## Bi2FeHo6 (P-62m, #189)
r²SCAN+rVV10 results
average Ho Bader charge: 1.06 e
average Fe Bader charge: -2.55 e
average Bi Bader charge: -1.91 e

## WV2Se6 (C2/m, #12)
r²SCAN+rVV10 results
average V Bader charge: 1.37 e
average W Bader charge: 1.25 e
average Se Bader charge: -0.67 e

## ZrRb2As2S6 (P-3, #147)
r²SCAN+rVV10 results
average Rb Bader charge: 0.83 e
average Zr Bader charge: 2.23 e
average As Bader charge: 0.84 e
average S Bader charge: -0.93 e

## InZn3Au4Sr2 (P-4m2, #115)
r2SCAN meta-GGA results
average Sr Bader charge: 1.46 e
average Au Bader charge: -1.03 e
average Zn Bader charge: 0.28 e
average In Bader charge: 0.36 e

## pyrite-type palladium diselenide
r2SCAN meta-GGA results
average Pd Bader charge: 0.22 e
average Se Bader charge: -0.11 e

## Zn3Mg4 (R-3, #148)
r2SCAN meta-GGA results
average Mg Bader charge: 1.47 e
average Zn Bader charge: -1.96 e

## Na2CuV2O4F6·2H2O (P21/c, #14)
r²SCAN+U results
average Na Bader charge: 0.91 e
average Cu Bader charge: 1.36 e
average V Bader charge: 2.39 e
average O Bader charge: -1.00 e
average H Bader charge: 0.64 e
average F Bader charge: -0.76 e

## LaRhAu (P21/c)
r2SCAN meta-GGA results
average La Bader charge: 1.47 e
average Rh Bader charge: -0.80 e
average Au Bader charge: -0.66 e

## Ir3AcRa4O12 (C2/m, #12)
r2SCAN meta-GGA results
average Ra Bader charge: 1.65 e
average Ac Bader charge: 2.22 e
average Ir Bader charge: 1.74 e
average O Bader charge: -1.17 e

## cubic Laves phase Ir2U
r2SCAN meta-GGA results
average U Bader charge: 1.49 e
average Ir Bader charge: -0.75 e

## Hg4K3 (Immm, #71)
r2SCAN meta-GGA results
average K Bader charge: 0.73 e
average Hg Bader charge: -0.55 e

## Np2PaK3O9 (C2, #5)
r²SCAN+U results
average K Bader charge: 0.85 e
average Pa Bader charge: 2.95 e
average Np Bader charge: 2.71 e
average O Bader charge: -1.22 e

## C8H8Cl2CuNO2 (P-1, #2)
r²SCAN+rVV10 results
average N Bader charge: -1.34 e
average H Bader charge: 0.25 e
average Cu Bader charge: 0.77 e
average C Bader charge: 0.30 e
average O Bader charge: -1.24 e
average Cl Bader charge: -0.67 e

## InNi4Mg3 (P4/mmm, #123)
r2SCAN meta-GGA results
average Mg Bader charge: 1.57 e
average Ni Bader charge: -1.18 e
average In Bader charge: -0.01 e

## ZnAgMg4 (I422, #97)
r2SCAN meta-GGA results
average Mg Bader charge: 1.17 e
average Ag Bader charge: -2.60 e
average Zn Bader charge: -2.07 e

## Al2Ni (I4/mmm, #139)
r2SCAN meta-GGA results
average Ni Bader charge: -3.26 e
average Al Bader charge: 1.63 e